Crystal & Space group & Method & Lattice parameter a [Å] & Lattice parameter b [Å] & Unit-cell edge length c [Å] \\
\hline
Al$_{3}$C$_{3}$Fe$_{4}$Nd$_{2}$ & Cmcm, no. 63 & PBE & 9.384 & 5.414 & 13.07 \\